Computed values

the reaction Sc(acac)3* → Sc(CH3C(O)CHC(CH2)O)(acac)2* + H* on Al/Sc-terminated Al3Sc(111) precovered with 10.3 Sc per nm², 2.03 nm² cell, acac: acetylacetonate | RPBE//rev-vdW-DF2 (remark: the surface itself rearranges; it binds differently on the clean surface) | transition-state destabilization relative to the clean surface, both energies referenced to the gas (positive = less stable) -7.58 eV
gaseous GaCl2(iPr-amd)⁺, doublet, cation of: dichloro(N,N'-diisopropylacetamidinato)gallium | ωB97X-D3(BJ) | E_ZPE 6.748 eV
hydroxylated anatase TiO2(001) at a terminal OH coverage of 4.7 nm⁻², C atom (in C9H21O6Ti; bonded to H, O and 2 C; one of 2 alike) of the adsorbed product of the step O-Ti(OiPr)3* + O3 → O-Ti(OiPr)2(OCMe2-OOOH)* (earlier: Ti(OiPr)4 binds at O-H and loses OiPr as iPrOH), coverage 0.78 per nm² | HSE06 ΔSCF on r2SCAN+rVV10 geometries (remark: not checked against measurements; the real surface's full reconstruction is left out; the product may have lower forms) | core-level C 1s binding-energy shift (relative to C bonded to H, O and 2 C in gaseous Ti(OiPr)4) -0.48 eV
LuAl3 in Pm-3m, cubic, one extra Lu atom, having taken the site of one Al, which it pushed off | PBEsol + defect scattering theory (remark: not checked against measurements; less reliable, as a host atom has left its site; another form may be the real one) | residual resistivity increase per at.% of defects, dilute limit 28.5 μΩ cm per at.%